SiOCN (amorphous, 11 at% H, model formula Si$_{40}$O$_{40}$N$_{18}$C$_{10}$H$_{14}$), reaction Si-C + HCl → Si-Cl + H-C of one molecule with one Si-C bond, at one 2.03 Å bond picked for a low transition state, with the attacked Si bonded to 1 O, 1 N and 2 C, and the leaving C to 4 Si at angles of 99°, 115° and 116° to the bond, in the product / r²SCAN+rVV10 (remark: the glass is a bond-switching model) / distance from the attacked Si to the leaving C 3.43 Å / distance from the attacked Si to the molecule's Cl 2.12 Å / distance from the molecule's Cl to the transferred H 3.47 Å / distance from the leaving C to the transferred H 1.09 Å
the aqueous cleavage of the Si-Si bond of Si(SiH3)F2-SiH3 (a cluster model of silicon) by water, no further explicit waters, etchant at 1 mol/L, direct path with no adduct / ωB97M-V/SMD//B3LYP-D4 (remark: this method missed its lab check) / gas-phase electronic part of the Gibbs energy barrier at 25 °C 133.8 kJ/mol / continuum solvation part of the Gibbs energy barrier at 25 °C -20.9 kJ/mol / zero-point part of the Gibbs energy barrier at 25 °C -0.7 kJ/mol / thermal enthalpy part of the Gibbs energy barrier at 25 °C -2.8 kJ/mol / entropic (-TΔS) part of the Gibbs energy barrier at 25 °C 28.4 kJ/mol